amorphous TiO$_2$ with 4.1 OH/nm², reaction O-H* + Ru(tmm)(CO)3 → O-Ru(CO)3(tmm·H)* (Ru(tmm)(CO)3 = tricarbonyl(trimethylenemethane)ruthenium) at a full inhibitor layer of trimethoxy(propyl)silane (bound by Si(nPr)(OMe)3 + H* → SiC5H13O2* + CH4O; 2.0 per nm²), less one molecule per cell,, supercell area 1.46 nm², p$_{gas}$ = 10 Pa by transition-state theory on HSE06-D3(BJ)//r²SCAN+rVV10 (remark: not checked against measurements; one patch of a glass that a learned potential made; the product can fall back, so it assumes a further step that takes 1 s; with estimated vibrations) => log10 of net reaction events per site per second at 150 °C, disregarding competing reactions -7.2, log10 of net reaction events per site per second at 250 °C, disregarding competing reactions -7.9, log10 of net reaction events per site per second at 350 °C, disregarding competing reactions -8.9
amorphous HfO$_2$ with 6.7 OH/nm², reaction [C2H3O2]* + Ru(EtCp)2 → EtCp* + [C2H3O2]Ru(EtCp)* (Ru(EtCp)2 = bis(ethylcyclopentadienyl)ruthenium) at a full inhibitor layer of acetic acid (bound by AcOH + OH* → C2H3O2* + H2O; 6.7 per nm²), less one molecule per cell,, supercell area 1.19 nm², p$_{gas}$ = 10 Pa by transition-state theory on ωB97M-V//r²SCAN+rVV10 (remark: not checked against measurements; from a constrained structure, not a true saddle; one patch of a glass that a learned potential made; the final products' energy is unknown; with estimated vibrations) => log10 of net reaction events per site per second at 150 °C, disregarding competing reactions -49.7, log10 of net reaction events per site per second at 250 °C, disregarding competing reactions -40.5, log10 of net reaction events per site per second at 350 °C, disregarding competing reactions -34.3
bare W(110), reaction Hf(NMe2)4 → C8H23HfN4* + H* (by C-H scission; Hf(NMe2)4 = tetrakis(dimethylamido)hafnium) at a full inhibitor layer of 1,2,4-triazole (bound by triazole → C2H3N3*; 2.7 per nm²), less one molecule per cell,, 1.48 nm² cell, gas at 10 Pa by transition-state theory on r²SCAN+rVV10 (remark: not checked against measurements; with estimated vibrations) => log10 of net reaction events per site per second at 150 °C, disregarding competing reactions 3.7, log10 of net reaction events per site per second at 250 °C, disregarding competing reactions 4.1, log10 of net reaction events per site per second at 350 °C, disregarding competing reactions 3.9
bare Ru(0001), reaction HfCp(NMe2)3 → C11H22HfN3* + H* (by C-H scission; HfCp(NMe2)3 = (cyclopentadienyl)tris(dimethylamido)hafnium) at a full inhibitor layer of butanal (bound by butanal → C4H7O* + ½ H2; 3.8 per nm²), 1.57 nm² cell, gas at 10 Pa by transition-state theory on r²SCAN+rVV10 (remark: not checked against measurements; a product has no bond to the surface, and might desorb; an unconfirmed saddle; assumes that the H is carried off; with estimated vibrations) => log10 of net reaction events per site per second at 150 °C, disregarding competing reactions -10.1, log10 of net reaction events per site per second at 250 °C, disregarding competing reactions -9.5, log10 of net reaction events per site per second at 350 °C, disregarding competing reactions -9.1
bare Cu(111) slab, reaction SiH2I2 → SiH2I* + I* at a full inhibitor layer of aniline (bound by aniline → C6H6N* + ½ H2; 5.4 per nm²), supercell area 1.48 nm², p$_{gas}$ = 10 Pa by transition-state theory on r²SCAN+rVV10 (remark: not checked against measurements; from a constrained structure, not a true saddle; the final products' energy is unknown; with estimated vibrations) => log10 of net reaction events per site per second at 250 °C, disregarding competing reactions -29.1, log10 of net reaction events per site per second at 400 °C, disregarding competing reactions -22.4, log10 of net reaction events per site per second at 550 °C, disregarding competing reactions -18.1
bare Mo(110) slab, reaction MoOF4 → MoOF3* + F* at a full inhibitor layer of butanethiol (bound by BuSH → C4H9S* + ½ H2; 5.9 per nm²), supercell area 1.54 nm², p$_{gas}$ = 10 Pa by transition-state theory on r²SCAN+rVV10 (remark: not checked against measurements; from a constrained structure, not a true saddle; the adsorbed precursor is ionized, so this holds only at about one per cell; the inhibitors move aside, over an unknown barrier; the product can fall back, so it assumes a further step that takes 1 s; the top may be a constrained point on the way into the layer; with estimated vibrations) => log10 of net reaction events per site per second at 250 °C, disregarding competing reactions -2.7, log10 of net reaction events per site per second at 400 °C, disregarding competing reactions -2.2, log10 of net reaction events per site per second at 550 °C, disregarding competing reactions -3.7
a-Si$_3$N$_4$ with an areal density of 4.3 per nm² for NH$_2$ and 4.3 per nm² for NH, reaction C2F3O2* + H2O → CF3COOH + OH* at a full inhibitor layer of CF3COOH (bound by CF3COOH + NH2* → C2O2F3* + NH3; 3.4 per nm²), supercell area 1.16 nm², p$_{gas}$ = 10 Pa by transition-state theory on rev-vdW-DF2//r²SCAN+rVV10 (remark: r2SCAN+rVV10 missed its lab check on layers' densities and losses; a higher saddle may lie on the way; its edge-sharing tetrahedra may be unusually reactive; one patch of a glass that a learned potential made; the loss may only thin the layer; the slab has a lower form) => log10 of net reaction events per site per second at 150 °C, disregarding competing reactions -1.9, log10 of net reaction events per site per second at 250 °C, disregarding competing reactions -1.6, log10 of net reaction events per site per second at 350 °C, disregarding competing reactions -1.3, log10 of net reaction events per site per second at 450 °C, disregarding competing reactions -1.1
amorphous SiO$_2$ with 4.1 OH/nm², reaction O-H* + Ta(NMe2)5 → O-Ta(NMe2)4* + HNMe2 (Ta(NMe2)5 = pentakis(dimethylamido)tantalum) at a full inhibitor layer of acetic acid (bound by AcOH + OH* → C2H3O2* + H2O; 3.4 per nm²), less one molecule per cell,, supercell area 1.45 nm², p$_{gas}$ = 10 Pa by transition-state theory on r²SCAN+rVV10 (remark: not checked against measurements; from a constrained structure, not a true saddle; one patch of a glass that a learned potential made; the slab has a lower form; with estimated vibrations) => log10 of net reaction events per site per second at 150 °C, disregarding competing reactions 0.6, log10 of net reaction events per site per second at 250 °C, disregarding competing reactions -0.4, log10 of net reaction events per site per second at 350 °C, disregarding competing reactions -1.0
clean (100) surface of TiN, reaction Ru(EtCp)2 → C14H17Ru* + H* (by C-H scission, on the surface's metal atoms; Ru(EtCp)2 = bis(ethylcyclopentadienyl)ruthenium) at a full inhibitor layer of butyltrihydroxysilane (bound by Si(nBu)(OH)3 → SiC4H11O3* + ½ H2; 5.6 per nm²), supercell area 1.78 nm², p$_{gas}$ = 10 Pa by transition-state theory on rev-vdW-DF2//r²SCAN+rVV10 (remark: not checked against measurements; a surface atom is drawn up, over an unknown barrier; from a constrained structure, not a true saddle; its electronic state is in doubt; the final products' energy is unknown; with estimated vibrations) => log10 of net reaction events per site per second at 150 °C, disregarding competing reactions -101.7, log10 of net reaction events per site per second at 250 °C, disregarding competing reactions -82.5, log10 of net reaction events per site per second at 350 °C, disregarding competing reactions -69.3
hydroxylated monoclinic ZrO$_2$ ($\bar{1}$11) surface with a bridging OH density of 4.5 nm⁻², reaction O-H* + Ru(tmm)(CO)3 → O-Ru(CO)3(tmm·H)* (Ru(tmm)(CO)3 = tricarbonyl(trimethylenemethane)ruthenium) at a full inhibitor layer of aniline (bound by aniline + OH* → C6H6N* + H2O; 2.3 per nm²), supercell area 1.33 nm², p$_{gas}$ = 10 Pa by transition-state theory on optB88-vdW//r²SCAN+rVV10 (remark: not checked against measurements; from a constrained structure, not a true saddle; the product can fall back, so it assumes a further step that takes 1 s; the true top may be higher; with estimated vibrations) => log10 of net reaction events per site per second at 150 °C, disregarding competing reactions -13.2, log10 of net reaction events per site per second at 250 °C, disregarding competing reactions -13.3, log10 of net reaction events per site per second at 350 °C, disregarding competing reactions -13.3
Al$_2$O$_3$ (amorphous, bare surface), reaction MoO2Cl2 → MoO2Cl* + Cl* at a full inhibitor layer of (dimethylamino)trimethylsilane (bound by SiMe3(NMe2) → SiC4H12N* + CH3*; 0.9 per nm²), supercell area 1.11 nm², p$_{gas}$ = 10 Pa by transition-state theory on r²SCAN+rVV10 (remark: not checked against measurements; one patch of a glass that a learned potential made; the product can fall back, so it assumes a further step that takes 1 s; with estimated vibrations) => log10 of net reaction events per site per second at 250 °C, disregarding competing reactions -4.6, log10 of net reaction events per site per second at 400 °C, disregarding competing reactions -5.5, log10 of net reaction events per site per second at 550 °C, disregarding competing reactions -7.2
model of the native oxide film on cobalt, wurtzite CoO(0001) with bridging OH at a surface density of 5.7 nm⁻², reaction [C2H3O2]* + Ru(EtCp)2 → EtCp* + [C2H3O2]Ru(EtCp)* (Ru(EtCp)2 = bis(ethylcyclopentadienyl)ruthenium) at a full inhibitor layer of acetic acid (bound by AcOH + OH* → C2H3O2* + H2O; 5.7 per nm²), less one molecule per cell,, supercell area 1.40 nm², p$_{gas}$ = 10 Pa by transition-state theory on HSE06-D3(BJ)//r²SCAN+rVV10 (remark: not checked against measurements; from a constrained structure, not a true saddle; the final products' energy is unknown; with estimated vibrations) => log10 of net reaction events per site per second at 150 °C, disregarding competing reactions -52.2, log10 of net reaction events per site per second at 250 °C, disregarding competing reactions -42.5, log10 of net reaction events per site per second at 350 °C, disregarding competing reactions -36.0